Calculated properties

HfCp2Me2 adsorbed on bare Co(0001), coverage 1.19 per nm², intact by r2SCAN+rVV10 => shortest bond from adsorbate C to surface Co 2.21 Å, largest change in Hf-C bond length on adsorption 0.145 Å, largest change in C-H bond length on adsorption 0.034 Å